Simulation summary

hexagonal LaAu2Sn (P63/mmc) by DFT-r2SCAN -> resistivity × MFP, worst axis 34.2 ×10⁻¹⁶ Ω m²
tetragonal YScPd2 (P4/mmm) by DFT-r2SCAN -> resistivity × MFP, worst axis 9.49 ×10⁻¹⁶ Ω m²